Simulation summary

LAK gives monoclinic BAl2As2Sb (space group Cm) a me* of 0.27 m0.